Simulation summary

At the MACE-MPA-0 (machine-learned potential) level, ThAs2 [P4/nmm] shows an enthalpy of formation of -1.0 eV per atom.
According to PBE, Ba2ZnAsBi [Ima2, No. 46] (+2.4% uniaxial strain along [100], other dimensions held) has a nearest-neighbor distance averaged over all atoms of 2.985 Å, a shortest center-to-vertex distance in the Bi coordination polyhedron of 2.927 Å and a distance from Bi to its farthest first-shell neighbor of 2.927 Å.
At the r²SCAN+D3(BJ) level, ordered Sb2Se1.5Te1.5 [P-1, No. 2] shows a unit-cell edge length a of 4.156 Å, a length of lattice vector b of 7.126 Å, a c lattice constant of 10.31 Å, a calculated density of 6.142 g/cm³, a nearest-neighbor distance averaged over all atoms of 2.867 Å and a shortest center-to-vertex distance in the Se coordination polyhedron of 2.754 Å.
According to PBE+D3(BJ), PbSiAs2 [R3m, No. 160] (+1.5% biaxial strain in the (0001) plane) (remark: without LO-TO splitting) has a highest optical phonon frequency at Γ of 427 1/cm.